First-principles data

fluorinated anatase TiO2(101) with an F coverage of 10.3 nm⁻², reaction Ti* + F* + SiI4(g) → TiI* + SiFI3(g) at a top Ti atom (originally bonded to 4 O and 2 F), periodic surface cell, 1.16 nm² in area | rev-vdW-DF2//r²SCAN+rVV10 (remark: not checked against measurements) | ligand-uptake reaction energy -0.33 eV
clean bixbyite Y2O3(111), reaction Y(dmae)* + Hdmae(g) → Y(dmae)2* + H* (on O) (dmae = 2-dimethylaminoethoxide) at a top Y atom (originally bonded to 5 O), periodic surface cell, 1.94 nm² in area | HSE06-D3(BJ)//r²SCAN+rVV10 (remark: not checked against measurements; a state may be metastable) | ligand-uptake reaction energy -2.16 eV